Relaxed structures from a DFT study of these cases:
- the sublimation Ga2(C11H23NO3)2(Me)2(s) → Ga2(C11H23NO3)2(Me)2(g) (C11H23NO3 has SMILES COCCN(CC(C)(C)[O-])CC(C)(C)[O-]); molecular crystal, hypothetical packing copied from the Al analogue
- the sublimation 1/2 Ga2(C11H23NO3)2(Me)2(s) → GaC12H26NO3(g) (C11H23NO3 has SMILES COCCN(CC(C)(C)[O-])CC(C)(C)[O-]); molecular crystal, hypothetical packing copied from the Al analogue
- gaseous Ga2(C11H23NO3)2(Me)2 in the saturated vapor over solid Ga2(C11H23NO3)2(Me)2 (C11H23NO3 has SMILES COCCN(CC(C)(C)[O-])CC(C)(C)[O-]); molecular crystal, hypothetical packing copied from the Al analogue
- gaseous GaC12H26NO3 in the saturated vapor over solid Ga2(C11H23NO3)2(Me)2 (C11H23NO3 has SMILES COCCN(CC(C)(C)[O-])CC(C)(C)[O-]); molecular crystal, hypothetical packing copied from the Al analogue
- gaseous Ga2(C11H23NO3)2(Me)2 (C11H23NO3 has SMILES COCCN(CC(C)(C)[O-])CC(C)(C)[O-]); hypothetical packing copied from the Al analogue
- gaseous GaC12H26NO3, the monomer of Ga2(C11H23NO3)2(Me)2 (C11H23NO3 has SMILES COCCN(CC(C)(C)[O-])CC(C)(C)[O-]); hypothetical packing copied from the Al analogue

They can include metastable forms, forms that only their symmetry keeps from distorting, and reference structures, such as a clean host or a free molecule. Many lattices were held, and may come from another functional.

The crystal (GaC12H26NO3), relaxed in rev-vdW-DF2 with the lattice free:
{"group": "P-1", "cell": {"a": 8.556, "b": 8.671, "c": 9.535, "alpha": 77.96, "beta": 86.82, "gamma": 83.73}, "sites": [["C", "2i", 0.1284, 0.5645, 0.8598], ["C", "2i", 0.1474, 0.8946, 0.3987], ["C", "2i", 0.1812, 0.7617, 0.1888], ["C", "2i", 0.2353, 0.0432, 0.1496], ["C", "2i", 0.2411, 0.3449, 0.5116], ["C", "2i", 0.245, 0.8837, 0.2604], ["C", "2i", 0.2526, 0.2675, 0.2723], ["C", "2i", 0.2781, 0.9626, 0.7611], ["C", "2i", 0.3049, 0.336, 0.9309], ["C", "2i", 0.3502, 0.2788, 0.4009], ["C", "2i", 0.4117, 0.2451, 0.0494], ["C", "2i", 0.4864, 0.3817, 0.3569], ["Ga", "2i", 0.4837, 0.0077, 0.6657], ["H", "2i", 0.0224, 0.9317, 0.3762], ["H", "2i", 0.0286, 0.4924, 0.8637], ["H", "2i", 0.0629, 0.8051, 0.1472], ["H", "2i", 0.0857, 0.678, 0.8895], ["H", "2i", 0.111, 0.0937, 0.1355], ["H", "2i", 0.1419, 0.2189, 0.3155], ["H", "2i", 0.1465, 0.2681, 0.5489], ["H", "2i", 0.1565, 0.7769, 0.4712], ["H", "2i", 0.1715, 0.65, 0.2672], ["H", "2i", 0.1792, 0.5878, 0.7488], ["H", "2i", 0.187, 0.4649, 0.4653], ["H", "2i", 0.1918, 0.9785, 0.4548], ["H", "2i", 0.2058, 0.2681, 0.918], ["H", "2i", 0.2109, 0.0741, 0.7762], ["H", "2i", 0.2114, 0.9089, 0.6916], ["H", "2i", 0.2228, 0.3864, 0.2062], ["H", "2i", 0.26, 0.7358, 0.0996], ["H", "2i", 0.28, 0.015, 0.0464], ["H", "2i", 0.2883, 0.8812, 0.8659], ["H", "2i", 0.3089, 0.3529, 0.6042], ["H", "2i", 0.3752, 0.3522, 0.8287], ["H", "2i", 0.4349, 0.6627, 0.7244], ["H", "2i", 0.4434, 0.5063, 0.3136], ["H", "2i", 0.4446, 0.6239, 0.5477], ["H", "2i", 0.4878, 0.1559, 0.0033], ["H", "2i", 0.4887, 0.3273, 0.0774], ["N", "2i", 0.3344, 0.1601, 0.1825], ["O", "2i", 0.2437, 0.4871, 0.9603], ["O", "2i", 0.4056, 0.8343, 0.2918], ["O", "2i", 0.4121, 0.1204, 0.4628]]}

A free molecule (24 C, 2 Ga, 52 H, 2 N and 6 O atoms), relaxed in rev-vdW-DF2:
86
pbc="F F F"
H -4.247 4.042 -5.271
H -5.551 4.147 -4.036
H -5.618 2.879 -5.309
H 4.247 -4.042 5.271
H 5.551 -4.147 4.036
H 5.618 -2.879 5.309
H 0.442 2.677 -0.777
H 0.804 4.044 -1.88
H 2.098 2.924 -1.362
H 2.762 2.428 -3.651
H 1.51 3.498 -4.346
H 1.604 1.775 -4.839
H -0.442 -2.677 0.777
H -0.804 -4.044 1.88
H -2.098 -2.924 1.362
H -2.762 -2.428 3.651
H -1.51 -3.498 4.346
H -1.604 -1.775 4.839
H -3.14 -0.482 -0.838
H -4.313 0.699 -0.183
H -3.23 -0.225 0.915
H -2.406 1.802 1.994
H -3.398 2.862 0.955
H -1.63 3.111 1.05
H 3.14 0.482 0.838
H 4.313 -0.699 0.183
H 3.23 0.225 -0.915
H 2.406 -1.802 -1.994
H 3.398 -2.862 -0.955
H 1.63 -3.111 -1.05
H -2.722 2.203 -5.098
H -4.056 1.015 -5.08
H 2.722 -2.203 5.098
H 4.056 -1.015 5.08
H -3.428 0.283 -2.792
H -2.194 -0.019 -4.028
H 3.428 -0.283 2.792
H 2.194 0.019 4.028
H -0.978 3.208 -3.531
H -0.648 1.674 -4.381
H 0.978 -3.208 3.531
H 0.648 -1.674 4.381
H -3.265 2.511 -1.688
H -1.627 3.075 -1.304
H 3.265 -2.511 1.688
H 1.627 -3.075 1.304
H -2.022 -1.835 -2.504
H -0.853 -2.675 -1.46
H -0.39 -2.205 -3.118
H 2.022 1.835 2.504
H 0.853 2.675 1.46
H 0.39 2.205 3.118
O -4.251 2.606 -3.747
O 4.251 -2.606 3.747
O 1.072 0.722 -2.509
O -1.072 -0.722 2.509
O -0.936 0.778 -0.026
O 0.936 -0.778 0.026
C -4.949 3.459 -4.644
C 4.949 -3.459 4.644
C 1.036 2.991 -1.645
C 1.718 2.473 -3.995
C -1.036 -2.991 1.645
C -1.718 -2.473 3.995
C -3.301 0.279 -0.061
C -2.426 2.35 1.039
C 3.301 -0.279 0.061
C 2.426 -2.35 -1.039
C -3.428 1.666 -4.433
C 3.428 -1.666 4.433
C 0.784 2.066 -2.848
C -0.784 -2.066 2.848
C -2.23 1.376 -0.124
C 2.23 -1.376 0.124
C -2.69 0.773 -3.443
C 2.69 -0.773 3.443
C -0.67 2.153 -3.389
C 0.67 -2.153 3.389
C -2.244 2.177 -1.449
C 2.244 -2.177 1.449
C -0.96 -1.896 -2.227
C 0.96 1.896 2.227
N -1.665 1.41 -2.584
N 1.665 -1.41 2.584
Ga -0.238 -0.188 -1.555
Ga 0.238 0.188 1.555

A free molecule (24 C, 2 Ga, 52 H, 2 N and 6 O atoms), relaxed in rev-vdW-DF2:
86
pbc="F F F"
H -3.685 4.359 -5.436
H -5.001 4.613 -4.238
H -5.164 3.337 -5.494
H 5.164 -3.337 5.494
H 3.685 -4.359 5.436
H 5.001 -4.613 4.238
H 0.686 2.631 -0.757
H 1.191 3.964 -1.848
H 2.375 2.745 -1.291
H 3.069 2.192 -3.557
H 1.93 3.357 -4.291
H 1.901 1.632 -4.782
H -0.686 -2.631 0.757
H -1.191 -3.964 1.848
H -2.375 -2.745 1.291
H -3.069 -2.192 3.557
H -1.93 -3.357 4.291
H -1.901 -1.632 4.782
H -4.233 1.057 -0.313
H -3.263 0.046 0.814
H -3.145 -0.219 -0.936
H -2.306 2.003 1.919
H -3.179 3.135 0.849
H -1.401 3.243 0.996
H 3.145 0.219 0.936
H 4.233 -1.057 0.313
H 3.263 -0.046 -0.814
H 2.306 -2.003 -1.919
H 3.179 -3.135 -0.849
H 1.401 -3.243 -0.996
H -2.353 2.385 -5.198
H -3.796 1.333 -5.2
H 2.353 -2.385 5.198
H 3.796 -1.333 5.2
H -3.304 0.566 -2.896
H -2.059 0.146 -4.087
H 3.304 -0.566 2.896
H 2.059 -0.146 4.087
H -0.597 3.271 -3.559
H -0.364 1.712 -4.397
H 0.597 -3.271 3.559
H 0.364 -1.712 4.397
H -2.991 2.767 -1.79
H -1.326 3.198 -1.354
H 2.991 -2.767 1.79
H 1.326 -3.198 1.354
H -2.102 -1.673 -2.52
H -0.974 -2.613 -1.519
H -0.509 -2.131 -3.173
H 2.102 1.673 2.52
H 0.974 2.613 1.519
H 0.509 2.131 3.173
O -3.869 2.955 -3.893
O 3.869 -2.955 3.893
O 1.21 0.63 -2.47
O -1.21 -0.63 2.47
O -0.866 0.853 -0.055
O 0.866 -0.853 0.055
C -4.457 3.859 -4.82
C 4.457 -3.859 4.82
C 1.331 2.896 -1.606
C 2.043 2.32 -3.934
C -1.331 -2.896 1.606
C -2.043 -2.32 3.934
C -3.263 0.554 -0.163
C -2.254 2.547 0.963
C 3.263 -0.554 0.163
C 2.254 -2.547 -0.963
C -3.126 1.93 -4.545
C 3.126 -1.93 4.545
C 1.044 1.992 -2.818
C -1.044 -1.992 2.818
C -2.103 1.557 -0.193
C 2.103 -1.557 0.193
C -2.504 0.984 -3.524
C 2.504 -0.984 3.524
C -0.381 2.195 -3.406
C 0.381 -2.195 3.406
C -2.009 2.352 -1.518
C 2.009 -2.352 1.518
C -1.042 -1.809 -2.265
C 1.042 1.809 2.265
N -1.458 1.538 -2.634
N 1.458 -1.538 2.634
Ga -0.201 -0.168 -1.562
Ga 0.201 0.168 1.562

A free molecule (12 C, 1 Ga, 26 H, 1 N and 3 O atoms), relaxed in rev-vdW-DF2:
43
pbc="F F F"
H -1.362 -4.086 -1.765
H -1.354 -3.334 -3.398
H -2.893 -3.465 -2.478
H 2.654 0.666 0.533
H 3.192 -1.049 0.63
H 3.539 0.094 1.958
H 2.521 -1.231 3.694
H 2.15 -2.548 2.545
H 0.851 -1.839 3.56
H -1.551 2.342 -1.024
H -1.054 2.051 -2.717
H -0.556 3.544 -1.862
H 1.826 3.145 -2.381
H 1.471 1.612 -3.232
H 2.639 1.642 -1.873
H -1.665 -2.615 0.112
H -3.167 -1.945 -0.583
H -2.172 0.311 -0.724
H -2.267 -0.327 0.931
H 0.79 -1.93 0.327
H -0.371 -1.585 1.643
H -0.118 -0.178 -1.956
H 1.404 -0.186 -1.042
H -2.419 2.607 1.429
H -1.317 3.618 2.387
H -1.935 2.09 3.073
O -1.526 -2 -1.869
O 0.94 0.59 2.572
O 0.945 2.359 0.005
C -1.803 -3.292 -2.398
C 2.792 -0.194 1.203
C 1.767 -1.615 2.992
C -0.729 2.463 -1.747
C 1.694 2.061 -2.249
C -2.062 -1.831 -0.563
C 1.482 -0.553 1.924
C 0.567 1.801 -1.245
C -1.75 -0.437 -0.037
C 0.388 -1.136 0.982
C 0.403 0.263 -1.094
C -1.591 2.58 2.153
N -0.314 -0.101 0.172
Ga -0.041 1.642 1.411

A free molecule (12 C, 1 Ga, 26 H, 1 N and 3 O atoms), relaxed in rev-vdW-DF2:
43
pbc="F F F"
H -1.253 -2.816 2.735
H -3.008 -2.968 2.361
H -2.421 -1.63 3.41
H 2.383 1.378 -0.87
H 3.129 0.337 -2.134
H 3.934 0.578 -0.558
H 4.126 -1.767 -0.043
H 3.393 -2.238 -1.603
H 2.716 -2.856 -0.061
H -2.055 3.171 0.531
H -2.191 1.402 0.526
H -2.718 2.337 -0.906
H -0.366 4.357 -0.87
H -0.915 3.54 -2.363
H 0.801 3.441 -1.856
H -2.576 -2.731 -0.057
H -0.842 -2.726 0.38
H -1.529 -1.566 -1.853
H -2.34 -0.344 -0.843
H 1.024 -1.12 -2.257
H 0.683 -2.167 -0.855
H -1.112 0.869 -2.322
H 0.636 1.096 -2.086
H 0.428 1.226 3.647
H 0.023 -0.513 3.565
H -1.214 0.723 3.159
O -2.026 -1.374 1.428
O 1.969 -0.546 0.928
O 0.405 2.147 0.398
C -2.184 -2.252 2.539
C 2.957 0.459 -1.051
C 3.176 -1.985 -0.552
C -1.963 2.277 -0.103
C -0.238 3.461 -1.496
C -1.727 -2.075 0.229
C 2.252 -0.767 -0.443
C -0.531 2.211 -0.662
C -1.504 -1.057 -0.869
C 0.919 -1.136 -1.155
C -0.318 0.968 -1.559
C -0.149 0.466 3.1
N -0.236 -0.287 -0.751
Ga 0.462 0.481 1.243
